{"formula": "trigonal In3ScAl2N6", "sg": "P31m", "xc": "DFT-r2SCAN", "Debye characteristic temperature from elastic data [K]": 500.9}
{"formula": "monoclinic PtPd3Si4", "sg": "Pm", "case": "in the PtNi3Si4 lattice", "xc": "DFT-PBE", "average nearest-neighbour interatomic distance [Å]": 2.372, "⟨d⟩ from the Pd site to its 10 NNs [Å]": 2.546}
{"formula": "Ti4IrCu3", "sg": "P4/mmm", "xc": "revPBE", "calculated E_gap [eV]": 0.00}
{"formula": "rhombohedral CrNbN2", "sg": "R-3m", "case": "under 5 GPa", "xc": "DFT-PBE", "density of states within about 0.2 eV of the Fermi energy [states/eV per atom]": 0.500, "average v_F [10⁵ m/s]": 4.959, "spin polarization near E_F [%]": -1.41, "maximum atom-resolved spin moment [μB]": 2.010}
{"formula": "In4Ga2N3As3", "sg": "Cm", "xc": "PET-OMAD-S (machine-learned potential)", "ΔE_f [eV per atom]": -0.02}
{"formula": "orthorhombic WFeCo2P2", "sg": "Pmc21", "case": "(001) biaxial strain, ε = -3%", "xc": "MACE-MPA-0 (machine-learned potential)", "volume [Å³/atom]": 11.0}
{"formula": "Na2Cd3Te4", "sg": "P-43m", "xc": "AM05", "remark": "without LO-TO splitting", "highest Γ-point phonon frequency [cm^-1]": 234}
{"formula": "cubic La2FeAlO6", "sg": "Fm-3m", "xc": "WC", "remark": "doubtful: it includes the strain energy of another functional's geometry", "ΔE_f [eV per atom]": -2.91}
{"formula": "Sr2PdO3", "sg": "Immm", "case": "+0.75% biaxial strain in the (100) plane", "xc": "DFT-PBE", "remark": "without LO-TO splitting", "highest Γ-point phonon frequency [cm^-1]": 565}
{"formula": "Rh", "xc": "DFT-PBE", "D_calc [g/cc]": 12.16, "average nearest-neighbour interatomic distance [Å]": 2.709, "lattice parameter a [Å]": 3.830, "⟨d⟩ from the Rh site to its 12 NNs [Å]": 2.709, "experimental value": "density 12.4 g/cm³ (fcc, 293 K), a = 3.804 Å (fcc, 298 K)"}
{"formula": "monoclinic TaW3", "sg": "P2/m", "xc": "DFT-PBE", "density of states within about 0.2 eV of the Fermi energy [states/eV per atom]": 0.348, "average v_F [10⁵ m/s]": 7.511}
{"formula": "WSe2", "case": "freestanding sheet, -1.2% in-plane biaxial strain", "xc": "PET-OMAD-S+D3(BJ) (machine-learned potential)", "strain energy per atom [meV/atom]": 3.814, "mean in-plane 2D stress (positive = tensile) [N/m]": -1.664}
{"formula": "orthorhombic PdPb4", "sg": "Ccce", "case": "+0.5% uniaxial strain parallel to [010]", "xc": "DFT-PBEsol", "remark": "doubtful", "density of states within about 0.2 eV of the Fermi energy [states/eV per atom]": 0.506, "strain energy per atom [meV/atom]": -0.045}
{"formula": "CuZnO2", "sg": "P4mm", "xc": "DFT (LDA)", "calculated E_gap [eV]": 0.00}
{"formula": "Cd5ZnS6", "sg": "P3m1", "case": "+1% biaxial strain in the (0001) plane", "xc": "CHGNet 0.3.0 (machine-learned potential)", "strain energy per atom [meV/atom]": 0.831, "half-trace of the in-plane stress tensor (compression negative) [GPa]": 0.546}
{"formula": "monoclinic La2Sc2N3F3", "sg": "Pm", "xc": "DFT-r2SCAN", "effective mass of electrons [m0]": 0.95}